Computed values

With r2SCAN+rVV10, we obtain for the reaction SiH2Cl* → SiH2* + Cl* (further dissociation; following SiH2Cl2 → SiH2Cl* + Cl*; the grafted Si is bonded to three Rh of the surface) on bare Rh(111) (0.99 nm² cell) (remark: r2SCAN+rVV10's magnetism here may be an artefact) a d(Si–Cl) at the TS (bond cleaved) of 2.69 Å and a lower bound on the size of the imaginary frequency along the reaction coordinate at the TS of 93 cm-1.

With r2SCAN+rVV10, we obtain for the reaction SiMe2Cl2 → SiMe2Cl* + Cl* (SiMe2Cl2 = dichlorodimethylsilane) on clean TiN(100) surface (A = 1.16 nm² per cell) a dTS(Si–Cl) of the bond cleaved in the reaction of 3.48 Å, a lower bound for the imaginary normal-mode frequency of the first-order saddle point of 56 cm-1 and a ΔE_ZPE of the transition state with respect to the isolated reactants of 0.01 eV.

With r2SCAN+rVV10, we obtain for the etch step (*C)3SiH + HCl(g) → (*C)3SiCl + H2(g) (HCl replacing H) on H-terminated 4H-SiC(0001) (one H per surface Si atom) (simulation cell of 0.98 nm²) (remark: on the hexagonally stacked one of this polytype's two terraces) a Si-Cl distance at the transition state (a bond that the reaction forms) of 2.74 Å, a H-H distance at the transition state (a bond that the reaction forms) of 0.90 Å, a scissile Cl–H bond length in the transition structure of 1.63 Å, a scissile Si–H bond length in the transition structure of 1.75 Å and a lower limit for the imaginary reaction-coordinate frequency of the activated complex of 625 cm-1.

Calculations on the etch step (*NH)2(*O)Si(OH) + HCl(g) → (*NH)2(*O)SiCl + H2O(g) (HCl replacing OH) on amorphous Si2N2O with 1.7 × 10¹⁴ NH2/cm², 3.4 × 10¹⁴ OH/cm² and 3.4 × 10¹⁴ NH/cm² (at the Si atom initially bonded to two O (1.62, 1.66 Å) and two N (1.70, 1.73 Å), 1.62 Å bond cleaved, 1.18 nm² surface cell) with r2SCAN+rVV10 (remark: one patch of a glass that a learned potential made; one site of one small amorphous model; the surface is metastable, as it has a lower form) yield a Si-Cl distance at the transition state (a bond that the reaction forms) of 2.20 Å, a O-H distance at the transition state (a bond that the reaction forms) of 0.97 Å, a scissile Cl–H bond length in the transition structure of 2.23 Å and a scissile Si–O bond length in the transition structure of 2.41 Å.

With r2SCAN+rVV10, we obtain for the etch step (*O)3SiF + HCl(g) → (*O)2SiClF + *OH (HCl breaking the Si-O back bond) on amorphous SiO2 surface with 4.1 OH nm⁻² (reactant-state bonds at one Si centre: r(Si–F) = 1.59 Å, r(Si–O) = 1.60/1.63/1.63 Å, cell area = 1.45 nm²) (remark: one patch of a glass that a learned potential made; one site of one small amorphous model; the reference surface relaxed to a lower form; the surface is metastable, as it has a lower form) a r(Si-Cl) at the TS, bond formed of 2.52 Å, a r(O-H) at the TS, bond formed of 1.03 Å, a r(Cl-H) at the TS, bond broken of 1.88 Å, a r(Si-O) at the TS, bond broken of 1.78 Å and a lower bound on the barrier's imaginary frequency along the reaction coordinate at the transition state of 163 cm-1.

With r2SCAN+rVV10, we obtain for the reaction Si(nPr)Cl3 → SiC3H7Cl* + Cl* + Cl* (in which further bonds part too; Si(nPr)Cl3 = trichloro(propyl)silane) on bare Ru(0001) surface (A = 1.01 nm² per cell) a dTS(Si–Cl) of the bond cleaved in the reaction of 2.14 Å, a lower bound for the imaginary normal-mode frequency of the first-order saddle point of 145 cm-1 and a ΔE_ZPE of the transition state with respect to the isolated reactants of -0.06 eV.

With r2SCAN+rVV10, we obtain for the etch step (*Si)2(*SiH)Si(NH2) + HCl(g) → (*Si)2SiCl(NH2) + *SiH2 (HCl breaking the Si-Si dimer bond) on Si(100)-(2×1) surface with one NH2 and one H per dimer (all NH2 on the same side of the dimer row) (simulation cell of 1.18 nm²) a Si-Cl distance at the transition state (a bond that the reaction forms) of 3.23 Å, a Si-H distance at the transition state (a bond that the reaction forms) of 1.75 Å, a scissile Cl–H bond length in the transition structure of 1.79 Å, a TS bond distance of the Si–Si bond cleaved in the reaction of 2.88 Å and a lower limit for the imaginary reaction-coordinate frequency of the activated complex of 706 cm-1.

Calculations on the reaction Si-H* + BCl3 → Si-Cl* + BHCl2 on (2×1)-reconstructed Si0.5Ge0.5(100) with each dimer atom capped by one H (A = 1.22 nm² per cell) with r2SCAN+rVV10 (remark: one random arrangement of the alloy) yield a dTS(Si–Cl) of the bond formed in the reaction of 2.65 Å, a dTS(B–H) of the bond formed in the reaction of 1.28 Å, a dTS(Si–H) of the bond cleaved in the reaction of 1.74 Å and a lower bound for the imaginary normal-mode frequency of the first-order saddle point of 145 cm-1.

Calculations on the reaction SiMe2Cl2 → SiC2H6* + Cl* + Cl* (SiMe2Cl2 = dichlorodimethylsilane) on bare W(110) (1.13 nm² cell) with r2SCAN+rVV10 yield a dTS(Si–Cl) of the bond cleaved in the reaction of 2.16 Å and a lower bound for the imaginary normal-mode frequency of the first-order saddle point of 167 cm-1.